Computed values

bixbyite indium sesquioxide in Ia-3, cubic, Cd-for-In substitution, charge 0, spin 1/2, on the In site with 6 O at a mean 2.19 Å, about C2 symmetry, nucleus: In with 6 O at 2.13 to 2.23 Å, 2.22 Å from the atom with the most spin, mean of 2 alike by HSE (remark: the isotropic part lacks core polarization) → smallest-magnitude principal value of the ¹¹⁵In hyperfine tensor -63.4 MHz, ¹¹⁵In A-tensor principal component (middle in magnitude) -64.6 MHz, largest-magnitude principal value of the ¹¹⁵In hyperfine tensor -65.8 MHz